Computed values

DFT-r2SCAN gives WSi3 on amorphous HfO2 (remark: a learned potential made the glass; this method failed a lab check: effective work function on HfO₂) an effective work function of 3.89 eV.

DFT-r2SCAN gives a V/Al2O3 gate stack (remark: a learned potential made the glass; this method failed a lab check: effective work function on HfO₂) an effective work function of 3.80 eV.

DFT-r2SCAN predicts that an Al3Cu/Al2O3 gate stack (remark: a learned potential made the glass; this method failed a lab check: effective work function on HfO₂) has an effective work function of 3.59 eV.

DFT-r2SCAN gives Ti3Y on amorphous ZrO2 (remark: a learned potential made the glass; this method failed a lab check: effective work function on HfO₂) an effective work function of 3.59 eV.

DFT-r2SCAN predicts that a CrPt/ZrO2 gate stack (remark: a learned potential made the glass; this method failed a lab check: effective work function on HfO₂) has an effective work function of 4.41 eV.

DFT-r2SCAN predicts that an AgPb/Al2O3 gate stack (remark: a learned potential made the glass; this method failed a lab check: effective work function on HfO₂) has an effective work function of 4.04 eV.

DFT-r2SCAN gives a Mo3In/SiO2 gate stack (remark: a learned potential made the glass) an effective work function of 4.21 eV, a workfunction of the detached gate metal of 4.27 eV and an unrelaxed interfacial separation energy per unit area of 0.307 J m⁻².

DFT-r2SCAN gives a Hf3Bi/ZrO2 gate stack (remark: a learned potential made the glass; this method failed a lab check: effective work function on HfO₂) an effective work function of 3.63 eV.

DFT-r2SCAN predicts that La3Mg on amorphous Al2O3 (remark: a learned potential made the glass; this method failed a lab check: effective work function on HfO₂) has an effective work function of 3.35 eV.

DFT-r2SCAN gives Ti3Lu on amorphous ZrO2 (remark: a learned potential made the glass; this method failed a lab check: effective work function on HfO₂) an effective work function of 3.61 eV.

DFT-r2SCAN gives an IrY/Al2O3 gate stack (remark: a learned potential made the glass; this method failed a lab check: effective work function on HfO₂) an effective work function of 3.51 eV.

DFT-r2SCAN gives an AuTi/SiO2 gate stack (remark: a learned potential made the glass) an effective work function of 4.13 eV, a workfunction of the detached gate metal of 4.07 eV and an unrelaxed interfacial separation energy per unit area of 0.934 J m⁻².